Computed values

Pb2TeI2 (P-3m1, no. 164); r²SCAN+rVV10; electrons per atom (filled shells, Pb 6s): 2.0; band centre from the valence band top (filled shells, Pb 6s): -7.29 eV; electrons per atom (filled shells, Pb 6p): 1.7; electrons per atom (filled shells, Te 5s): 1.8; band centre from the valence band top (filled shells, Te 5s): -10.36 eV; electrons per atom (filled shells, Te 5p): 4.5
RhNi2Sr (R3m, no. 160); r²SCAN; electrons per atom (filled shells, Ni 3d): 8.8; band centre from the Fermi level (filled shells, Ni 3d): -1.95 eV; electrons per atom (filled shells, Rh 4d): 8.6; band centre from the Fermi level (filled shells, Rh 4d): -2.73 eV